Computed values

GaCsP (Immm, no. 71), (100) face, 7.7 Å thin film by r2SCAN+D3(BJ)-ATM+SOC => ionization energy 3.72 eV
ZrTiSe4 (C2/m), sheet, 1 layer by r²SCAN => ionization energy 5.62 eV